DFT results

r²SCAN+rVV10 gives a neutral B atom on In's site in clean InN(0001)-2×2 with In adatoms (1.30 nm² cell) a Bader charge of the B atom (in the top atomic layer (a threefold site)) of 2.23 e and a net Bader charge on the B atom, fifth atomic layer of 2.17 e.
r²SCAN gives a substitutional B impurity at the O site in bixbyite lanthanum oxide (remark: may be far off, from a poor partition) a Bader charge on B for defect charge state q = -2 of -1.71 e and a Bader charge on B for defect charge state q = -3 of -1.94 e.
r²SCAN predicts that a substitutional B impurity at the P site in zinc-blende aluminum phosphide (space group No. 216) has a Bader charge on B for defect charge state q = +1 of -1.68 e.